Calculated properties

| compound | system | functional | remark | result |
|---|---|---|---|---|
| non-crystalline In–Ga–Zn oxide with [In]:[Ga]:[Zn] = 4:2:3 | O atom (bonded to 2 In and 2 Zn; 3.92 Å from the defect) at interstitial H (charge -1; as H on metal; nearest metals Zn at 1.6 Å, In at 2.0 Å, Zn at 2.7 Å, Zn at 2.8 Å and Zn at 3.1 Å) | r2SCAN meta-GGA | not checked against measurements; a learned potential made the glass; usually not the lowest form at this charge; includes a lasting rearrangement of the glass; without the cell's charged background, about 0.2 eV higher per unit of positive charge; with the core hole its sign may differ | O 1s XPS binding energy shift (initial-state approximation) referenced to the mean of all O sites in the defect-free film 0.22 eV; ΔE_B(O 1s, initial state) with respect to the same site in the defect-free cell -0.11 eV |
| anatase TiO2 (I41/amd) doped with H on 3.12% of the O sites (1.8×10²¹ cm⁻³) | non-SOC calculation, ordered array of neutral impurities, host at its undoped r2SCAN lattice constants | HSE06 on r2SCAN geometries | not checked against measurements | change in energy with doping of the lowest level arising from valence band edge splitting -0.145 eV; spectral weight of the lowest VBM-derived level 7 %; energy of the second-lowest VBM-derived level in the doped crystal relative to the undoped VBM -0.088 eV; spectral weight of the second-lowest sublevel of the split valence band edge 78 % |
| ferroelectric LiNbO3 | Sn_Nb | HSE06 hybrid DFT | - | magnitude of the Sn displacement from its lattice site for defect charge +3 0.40 Å; nearest-neighbour Sn–O distance, charge state +2 1.97 Å; magnitude of the Sn displacement from its lattice site for defect charge +2 0.31 Å; nearest-neighbour Sn–O distance, charge state +1 1.98 Å; magnitude of the Sn displacement from its lattice site for defect charge +1 0.17 Å |
| gas-phase dissociation NbCl4(NHMe) → NbCl4 + NHMe | - | CCSD(T)//ωB97X-D3(BJ) | not checked against measurements; some of this molecule's thresholds have a large triples correction | bond dissociation energy D_0 2.78 eV |
| silicon (100) surface in the 2×1 reconstruction with one hydrogen atom bonded to each dimer atom | Mn atom (in C7H9Mn; bonded to 5 C, and to Si of the surface) of the adsorbed product of the step Si-H* + Mn(EtCp)2 → Si-Mn(EtCp)* + EtCpH, 0.85 nm⁻² coverage | HSE06 ΔSCF on r2SCAN+rVV10 geometries | not checked against measurements; the free molecule's spin state is unsure; the product may have lower forms; less sure, as electrons probably drifted into a level that the hole pulls down; about the mean of a spin-split line; less sure for a transition metal in a compound | core-level Mn 2p3/2 binding-energy shift (relative to Mn bonded to 8 C in gaseous Mn(MeCp)(CO)3) -0.42 eV |
| Sb2Te3 | recoiling Sb atom, tetradymite structure, bonded to 6 Te, 140-atom cell at 0 K, at r2SCAN+rVV10's lattice, kicked along [-0.49 -0.51 1 -0.26], 24° from pointing at a bonded neighbour, on a line that passes 1.3 Å from the Te atom 2.9 Å ahead, one trajectory after a recoil of 13.1 eV | r2SCAN molecular dynamics | - | kinetic energy of the primary knock-on atom at 7.67 fs 12.86 eV; kinetic energy of the primary knock-on atom at 10.16 fs 12.67 eV; kinetic energy of the primary knock-on atom at 15.21 fs 12.02 eV; kinetic energy of the primary knock-on atom at 23.13 fs 9.95 eV; kinetic energy of the primary knock-on atom at 35.79 fs 4.97 eV; kinetic energy of the primary knock-on atom at 52.66 fs 2.64 eV |
| normal spinel MgAl2O4 | Sb_Mg | G0W0 from r2SCAN + r2SCAN relaxation energies | an unsure finite-size correction; the host's gap may be too narrow; not converged with the cell's size; not checked against measurements | (3+/2+) thermodynamic transition level above the valence band edge 2.98 eV |
| the reaction SiCl4* → SiCl3* + Cl* on Si-terminated TaSi2(10-12) precovered with 17.7 Ta per nm² | 1.53 nm² cell | optB88-vdW//rev-vdW-DF2 | the same calculation in rev-vdW-DF2 missed its lab check on clean surfaces' barriers; the surface itself rearranges; an adsorbed state may be short-lived; it may split as it lands; the layer has a lower arrangement that the search missed; the path may rise further; only an estimate, as no saddle converged; further bonds break past the saddle | E_TS − E_IS, with the adsorbed reactant as initial state 0.04 eV |